{"formula": "Sc4BiSb3", "sg": "Pm-3m", "xc": "LAK", "remark": "doubtful: it includes the strain energy of another functional's geometry", "mixing energy relative to ScSb and ScBi in the Fm-3m structure [meV per atom]": 3.565}